formula & space group & case & theory & remark & result \\
\hline
wurtzite gallium nitride & - & Be$_{Ga}$-Ca$_{Ga}$, charge -1, spin 1/2, about C1 symmetry, nucleus: N with 1 Be at 1.79 Å and 3 Ga at 1.94 to 1.95 Å, 2.65 Å from the atom with the most spin & r2SCAN on HSE06 geometries & - & quadrupole coupling eQVzz/h of ¹⁴N -0.79 MHz; net spin on the atom (in its Voronoi cell) 0.104 electrons \\
wurtzite AlN & P63mc & B on Al's site next to a vacancy of N, charge +2, spin 1/2, about Cs symmetry, nucleus: N with 4 Al at 1.83 to 1.93 Å, 3.12 Å from the atom with the most spin, mean of 2 alike & r2SCAN on HSE06 geometries & - & quadrupole coupling eQVzz/h of ¹⁴N 0.42 MHz; net spin on the atom (in its Voronoi cell) 0.029 electrons \\
c-boron nitride & - & Mg$_{B}$-H$_{i}$, charge -1, spin 1/2, about C3v symmetry, nucleus: N with 4 B at 1.56 to 1.59 Å, 3.14 Å from the atom with the most spin, mean of 3 alike & HSE06 hybrid DFT & this charge is never the stable one; the sign means little, as η is near 1 & quadrupole coupling eQVzz/h of ¹⁴N 0.14 MHz; field-gradient asymmetry η 0.94 \\